Calculated properties

Calculations on the reaction [C3H7O]* + HfCl4 → Cl* + [C3H7O]HfCl3* at a full inhibitor layer of isopropanol (bound by iPrOH → C3H7O* + ½ H2; 3.8 per nm²), less one molecule per cell, on clean (0001) surface of ruthenium (1.57 nm² supercell) with r2SCAN+rVV10 (remark: an unconfirmed saddle) yield a q$_{B}$(reacting Ru, TS) from Bader charge analysis of 0.08 e, a q$_{B}$(reacting O, TS) from Bader charge analysis of -1.19 e, a q$_{B}$(reacting Hf, TS) from Bader charge analysis of 2.23 e and a q$_{B}$(reacting Cl, TS) from Bader charge analysis of -0.58 e.